Relaxed structures from a DFT study of the aqueous cleavage of the Ti-N bond of Ti(NH2)3-NHTi(NH2)3 (a cluster model of a nitrogen-rich nitride of Ti) by HF with H3O⁺; 3 further explicit waters, its parts already together

They can include metastable forms and fragments. Learned potentials proposed many of the starting structures.

The products' complex (1 F, 23 H, 7 N, 4 O and 2 Ti atoms, charge +1, singlet), relaxed in B3LYP-D4 in a continuum of water:
37
pbc="F F F"
N 1.448 0.444 1.399
Ti -0.67 0.275 1.938
N -2.556 0.243 3.089
N -0.3 2.252 3.302
N 0.223 -0.602 3.841
Ti 0.47 0.241 -2.587
N 2.105 -0.888 -3.635
N 0.348 -1.714 -1.45
N -0.945 -1.201 -4.207
F -1.258 0.59 -1.851
O -1.203 1.552 0.687
O 0.398 1.445 -4.06
O -0.92 -1.195 1.185
O 1.499 0.97 -1.493
H 1.951 1.195 1.876
H 1.514 0.632 0.383
H -3.346 0.391 2.454
H -2.718 -0.661 3.541
H -1.001 2.954 3.053
H -0.361 2.13 4.316
H -0.424 -0.618 4.634
H 1.76 -1.547 -4.337
H 2.711 -0.228 -4.13
H 2.708 -1.418 -3.002
H -0.139 -1.557 -0.553
H -1.037 -0.716 -5.102
H -0.614 -2.146 -4.419
H 0.514 -1.571 3.69
H -2.633 0.957 3.819
H 1.97 -0.418 1.575
H -1.323 1.231 -0.233
H 1.265 -2.1 -1.217
H 0.955 2.236 -4.019
H -1.89 -1.301 -3.831
H 0.608 2.687 3.122
H -0.162 -2.449 -1.944
H 1.052 -0.096 4.164

The products' complex (1 F, 23 H, 7 N, 4 O and 2 Ti atoms, charge +1, singlet), relaxed in B3LYP-D4 in a continuum of water:
37
pbc="F F F"
N -0.88 1.149 -1.747
Ti 0.838 -0.044 -2.428
N 2.912 -0.708 -2.812
N 1.873 1.151 -0.585
N 1.534 1.86 -3.448
Ti -0.562 -0.245 2.196
N -2.887 0.297 3.161
N -1.98 -1.226 0.689
N -0.986 -2.146 3.316
F -0.883 1.305 1.147
O 0.513 -1.415 -1.197
O 0.842 -0.854 1.51
O 0.175 -0.64 -3.84
O -0.003 0.583 3.804
H -0.941 2.088 -2.149
H -1.75 0.674 -2
H 2.911 -1.72 -2.964
H 3.334 -0.294 -3.648
H 2.891 1.234 -0.641
H 1.664 0.639 0.28
H 2.056 1.642 -4.301
H -3.625 -0.385 2.975
H -2.85 0.422 4.175
H -3.207 1.186 2.769
H -1.44 -1.427 -0.16
H -0.962 -2.977 2.719
H -0.271 -2.284 4.035
H 0.934 0.528 4.045
H 3.558 -0.532 -2.039
H -0.89 1.26 -0.722
H 0.734 -1.278 -0.247
H -2.422 -2.102 0.978
H 0.743 2.436 -3.748
H -1.889 -2.153 3.797
H 1.518 2.1 -0.455
H -2.735 -0.591 0.422
H 2.136 2.468 -2.887
